{"compound": "MgVAsO6", "space_group": "Cm", "method": "DFT-LDA", "computed band gap Eg [eV]": 2.14}
{"compound": "AlB2N3", "space_group": "Cc", "system": "(010) surface, 8.0 Å film", "method": "HSE06@PBE", "computed band gap Eg [eV]": 3.75}
{"compound": "hexagonal lanthanum oxide(0001) slab", "system": "slab thickness = 18.5 Å", "method": "PBE+D3(BJ)", "computed band gap Eg [eV]": 3.96, "experiment": "bulk La2O3 (P-3m1): band gap = 6.0 eV (approximate)"}
{"compound": "MoW5C3Si3", "space_group": "P31m", "method": "DFT (PBEsol)", "computed band gap Eg [eV]": 0.00}
{"compound": "TiAgAl2(110) slab", "space_group": "P4/mmm", "system": "slab thickness = 10.2 Å", "method": "DFT (PBE)", "computed band gap Eg [eV]": 0.00}
{"compound": "In5GaP3As3", "space_group": "Cm", "method": "revPBE", "computed band gap Eg [eV]": 0.27}
{"compound": "CdTeMoO6", "space_group": "P-421m", "method": "rev-vdW-DF2", "computed band gap Eg [eV]": 2.99, "experiment": "band gap = 3.59 eV (tetragonal)"}
{"compound": "silica (SiO2)", "space_group": "C2221", "system": "(110) surface, slab thickness = 4.3 Å", "method": "HSEsol", "computed band gap Eg [eV]": 7.45, "experiment": "bulk SiO2 (phase not stated): band gap = 9.0 eV (300 K)"}